Computed values

crystal	space group	method	DOS within ~0.2 eV of E_F [states/eV per atom]
TaNbN2	P4/mmm, #123	GGA-PBE	0.473